β-Si$_{3}$N$_{4}$(0001) surface terminated with 6.0 OH nm⁻² and 6.0 NH nm⁻², reaction AcOH → OAc* + H* (by O-H scission, opening one of the surface's Si-N bonds; AcOH = acetic acid), 1.50 nm² periodic slab model by r2SCAN+rVV10 (remark: the slab has a lower form) -> d$_{TS}$(H–N) of the bond formed in the reaction 1.03 angstrom, d$_{TS}$(O–Si) of the bond formed in the reaction 2.29 angstrom, O–H separation at the saddle point for the bond that breaks 2.33 angstrom, N–Si separation at the saddle point for the bond that breaks 1.94 angstrom, lower bound on the imaginary frequency of the transition state 106 cm⁻¹